PBE gives PdNiGe (P3m1) a formation energy from the elements of -0.30 eV per atom.
PET-MAD-S 1.6 (machine-learned potential) gives HfGeTe4 (No. 36) a formation energy from the elements of -0.54 eV per atom.
RPBE gives CsRbPtCl6 (No. 216) a formation energy from the elements of -1.48 eV per atom.
PBEsol gives TiNiGe (No. 62) a formation energy from the elements of -0.75 eV per atom.
PBE+D3(BJ) gives RbAlO2 (No. 33) a formation energy from the elements of -2.63 eV per atom.
TPSS gives ordered Sn0.25Ge0.25Si0.5O2 (No. 44) (remark: doubtful: it includes the strain energy of another functional's geometry) a formation energy from the elements of -2.14 eV per atom.
PET-MAD-S 1.6 (machine-learned potential) gives PdTa2S2Se4 (No. 12) (remark: doubtful: it includes the strain energy of another functional's geometry) a formation energy from the elements of -0.84 eV per atom.
r2SCAN gives a sheet of Sn3Ge5S3Se5 (Pm) (1 layer) (remark: doubtful: it includes the strain energy of another functional's geometry) a formation energy from the elements of -0.26 eV per atom.
PET-MAD-S 1.6 (machine-learned potential) gives NbW2Si6 (No. 12) a formation energy from the elements of -0.36 eV per atom.
PET-OMat-S+D3(BJ) (machine-learned potential) predicts that Al3Ga3As4Sb2 (No. 8) has a formation energy from the elements of -0.24 eV per atom.
LDA gives Re3S4Cl (No. 2) (remark: doubtful: it includes the strain energy of another functional's geometry) a formation energy from the elements of -0.76 eV per atom.
PBEsol predicts that Cr2Te3 (No. 148) has a formation energy from the elements of -0.13 eV per atom.
SevenNet-0 (machine-learned potential) gives Cs2ScInF6 (Fm-3m) a formation energy from the elements of -3.06 eV per atom.
PBEsol predicts that WP (No. 109) has a formation energy from the elements of -0.45 eV per atom.
PBEsol predicts that a 2D form of CdTiBr3Cl3 has a formation energy from the elements of -1.31 eV per atom.
PBEsol predicts that In3Al3Sb2P2As2 (No. 8) has a formation energy from the elements of -0.23 eV per atom.
PET-OMAD-S (machine-learned potential) gives InAgTe2 (No. 113) a formation energy from the elements of -0.11 eV per atom. Experimentally, InAgTe2 (I-42d) has a formation enthalpy of -123 kJ/mol.
LAK gives Ta4MoWC2N4 (Cm) (remark: doubtful: it includes the strain energy of another functional's geometry) a formation energy from the elements of -0.70 eV per atom.
rev-vdW-DF2 gives ordered SnS1.5Se0.5 (No. 8) a formation energy from the elements of -0.46 eV per atom.
r2SCAN+D4 predicts that a sheet of Sb2Se2Te (R3m) (1 layer) (remark: doubtful: it includes the strain energy of another functional's geometry) has a formation energy from the elements of -0.18 eV per atom.
SevenNet-0 (machine-learned potential) gives a 2D form of ordered Hf0.75Ti0.25Se2 (No. 12) (1L nanosheet) (remark: doubtful: it includes the strain energy of another functional's geometry) a formation energy from the elements of -1.29 eV per atom.
r2SCAN predicts that SnCSi10 (No. 8) has a formation energy from the elements of 0.21 eV per atom.
rev-vdW-DF2 predicts that Sb3GaSe4Te2 (No. 8) has a formation energy from the elements of -0.23 eV per atom.
MACE-MPA-0 (machine-learned potential) predicts that Al2S3 (No. 167) has a formation energy from the elements of -1.01 eV per atom. Measurements on Al2S3 (P61) find a formation enthalpy of -172.9 kcal/mol (298 K, combustion microbomb calorimetry).